Simulation summary

Within GGA-PBE, orthorhombic Mg3Zn2S5 (Immm, #71) (-1% strain applied along the [010] axis) is found to have an electron effective mass of 0.29 m₀. Within LDA, monoclinic Cd8SSe7 (Pm, #6) (shear strain of +1.5% between the [100] and [010] directions) is found to have an electron effective mass of 0.05 m₀. Within GGA-PBEsol, orthorhombic GaAl2BP4 (Pmm2, #25) is found to have an electron effective mass of 0.42 m₀. Within LDA (VWN), K3Cl2Br (P-3m1) (+1% biaxial strain in the (0001) plane) is found to have an electron effective mass of 0.36 m₀. rhombohedral BeZnS2 (R3m, #160) (+3% (0001) biaxial strain) was studied in LDA, where its electron effective mass equals 0.42 m₀. Within RPBE, rhombohedral Sc2In3Ga3O12 (R3, #146) (lattice fixed to that of Sc2Al3In3O12) is found to have an electron effective mass of 0.31 m₀. Within GGA-PBEsol, monoclinic Ga3AlO6 (Cm, #8) is found to have an electron effective mass of 0.27 m₀. Ge2Si3 (C2/m) (+2.4% biaxial strain in the (001) plane) was studied in GFN1-xTB (tight binding) (remark: doubtful: the gap is so narrow that the bands may be inverted), where its electron effective mass equals 0.35 m₀.